DFT results

| crystal | space group | case | theory | remark | result |
|---|---|---|---|---|---|
| Ru3ZnSi2 | P4/mmm | - | PBEsol | - | computed E_gap 0.00 eV |
| Pd3S | Cmcm | point defect Sb_Pd (9-fold site), 1 in 24 | r2SCAN | - | DOS near E_F (about ±0.4 eV) 0.516 states/eV per atom |
| CsCuBr3 (cesium tribromocuprate(II)) | I4/mmm | point defect v_Cu^0 (4-fold site), 30-atom cell, from the pure elements | r2SCAN | - | energy of formation 1.71 eV |
| CaInAs | P4/nmm | - | PET-OMAD-S (machine-learned potential) | - | C44 16.09 GPa; Hill-averaged Poisson ratio 0.286 |
| Rb2ScAgF6 | R-3 | - | PBEsol | - | volume per atom 16.9 A^3/atom |
| B2PSb | R3m | (11-20) surface, 6.9 Å film | rSCAN | - | ionization potential (IP) 5.28 eV |
| (010)-oriented Pt6Ni5Si surface | Cmmm | 17.3 Å film | PBEsol | - | surface energy per unit area 2.43 J/m² |
| Ga2In8AsP3Sb6 | Pm | - | r2SCAN | - | average distance from As to its 4 nearest neighbors 2.680 angstrom; average distance from P to its 4 nearest neighbors 2.622 angstrom |
| MnCo5 | P4/mmm | (101) surface, 7.1 Å film | LDA | doubtful | net magnetic moment μ 1.23 μB/atom |
| Y3ZrIr8 | Cm | neutral Ir vacancy (site 2 of 4), 36-atom cell | LDA | doubtful: the average over energy may be far from the value at the Fermi level itself, and can even change the other way | DOS near E_F (about ±0.4 eV) 0.750 states/eV per atom |
| (11-20)-oriented ZnAlPS surface | R3m | 9.6 Å film | r2SCAN+D3(BJ)-ATM | - | conduction band minimum below the vacuum level 3.93 eV |
| Cd3Hg2S3Se2 | C2 | (100) surface, 14.1 Å film | HSE06 | - | computed minimum direct band gap 1.807 eV |
| ScZr2Zn3 | P4/mmm | point defect v_Zr^0, 24-atom cell | HSE06 | - | DOS near E_F (about ±0.4 eV) 0.584 states/eV per atom |
| CaGe2O5 | P-1 | Br substituting for O (site 1 of 5), 1 in 20 | r2SCAN | - | lattice parameter a 5.576 angstrom; unit cell dimension b 5.547 angstrom; lattice parameter c 7.437 angstrom; average bond length at the dopant site (2 nearest neighbors) 2.501 angstrom; ΔV/V (per-atom volumes) 9.308 % |
| Zr3Ir4 | R-3 | - | r2SCAN+rVV10 | - | DOS near E_F (about ±0.4 eV) 0.567 states/eV per atom |
| CoRh4PtNi2 | Cm | - | r2SCAN | - | net magnetic moment μ 0.86 μB/atom |
| ScVO4 (scandium orthovanadate) | C2/c | point defect Ti_Sc, 1 in 4 | LDA+U | - | total spin moment m_s of the cell 1 μ_B; largest atomic spin magnetic moment 0.952 μ_B |
| Nb2MoSi2 | P4/mbm | neutral Nb-on-Mo antisite, 30-atom cell | MS0 | - | DOS near E_F (about ±0.4 eV) 0.570 states/eV per atom |
| Pt3TaTeSe7 | Pm | - | rVV10 | - | volume per atom 23.5 A^3/atom |
| SrSc2Te4 | P21/m | point defect Ag_Sr, 1 in 4 | HSE06 | - | computed largest energy gap near the Fermi level 0.753 eV; computed HOMO-LUMO energy gap ΔE_HL 0.000 eV |
| (001)-oriented Ca5Au2 surface | C2/c | 3.8 Å film | r2SCAN | - | avg. NN distance r_NN 2.939 angstrom; separation of the film's two opposite outermost atomic planes 3.455 angstrom; shortest interatomic contact 2.904 angstrom |
| (110)-oriented WPd2Ag surface | P4/mmm | 5.9 Å film | r2SCAN | - | avg. NN distance r_NN 2.699 angstrom; separation of the film's two opposite outermost atomic planes 4.187 angstrom; shortest interatomic contact 2.611 angstrom |
| TiCu2Al | P63/mmc | point defect Fe_Cu, 1 in 16 | r2SCAN | - | ΔE_sub 0.34 eV |
| BaCu3S3 | R-3 | point defect Cl_S, 1 in 12 | optB88-vdW | doubtful: the average over energy may be far from the value at the Fermi level itself, and can even change the other way | DOS near E_F (about ±0.4 eV) 0.500 states/eV per atom |